Simulation summary

At the level of a mean-field microkinetic model on RPBE//rev-vdW-DF2 (worse than guessing on published processes), thermal ALD of Cu on Cu(111) from [Cu(iPr-amd)]2, then H2O2 (doses: 10 Pa for 2 s then 100 Pa for 10 s, with 5 s purges, iPr-amd: N,N'-diisopropylacetamidinate) (remark: this model missed its lab check; the precursor already loosens a ligand as it lands; the model has no sink for the precursor's carbon, so any that stays limits growth; saturation is unsure, as dense layers rebuild the surface; no growth of Cu, with solid Cu2O favoured; that may be false, as this functional puts deposition too far uphill) shows a net growth per cycle (GPC) of Cu at 200 °C of 0.00 atoms/nm².